{"formula": "Cu2HgSiSe4", "sg": "I-42m, tetragonal", "xc": "GGA-PBEsol", "B_0 [GPa]": 69}
{"formula": "Pd7In", "sg": "I4/mmm, tetragonal", "xc": "GGA-PBEsol", "B_0 [GPa]": 189}
{"formula": "NaTaN2", "sg": "I-42d", "xc": "GGA-PBEsol", "B_0 [GPa]": 69}
{"formula": "LaYPS", "sg": "R3m", "xc": "PET-OMAD-S (machine-learned potential)", "B_0 [GPa]": 87}
{"formula": "Cs2PdF3Cl", "sg": "Amm2, orthorhombic", "xc": "GGA-PBEsol", "B_0 [GPa]": 16}
{"formula": "Y2Ni2Te", "sg": "P-6m2", "xc": "HSE06 hybrid DFT", "B_0 [GPa]": 80}
{"formula": "SrTi2N3", "sg": "Immm", "xc": "MACE-MPA-0 (machine-learned potential)", "B_0 [GPa]": 134}
{"formula": "V4InC2Sb", "sg": "P-6m2", "xc": "SevenNet-0 (machine-learned potential)", "B_0 [GPa]": 152}
{"formula": "Sn5Ge4Si", "sg": "Imm2, orthorhombic", "xc": "PET-MAD-S 1.6 (machine-learned potential)", "B_0 [GPa]": 51}
{"formula": "MgCd3Se4", "sg": "P-43m, cubic", "xc": "GGA-PBEsol", "B_0 [GPa]": 51}
{"formula": "MgZrRuAg", "sg": "P4mm, tetragonal", "xc": "GGA-PBEsol", "B_0 [GPa]": 105}
{"formula": "KCoTe2", "sg": "R3m, rhombohedral", "xc": "DFT-LDA", "B_0 [GPa]": 50}
{"formula": "TiAuGa", "sg": "F-43m, cubic", "xc": "PET-OMAD-S (machine-learned potential)", "B_0 [GPa]": 127}
{"formula": "SrMgPO4F", "sg": "C2/c, monoclinic", "xc": "PBEsol0", "B_0 [GPa]": 101}
{"formula": "CaIr2SiGe", "sg": "I4mm, tetragonal", "xc": "PET-OMat-S (machine-learned potential)", "B_0 [GPa]": 126}
{"formula": "La2NiTe", "sg": "R-3m, rhombohedral", "xc": "PET-OMat-S (machine-learned potential)", "B_0 [GPa]": 49}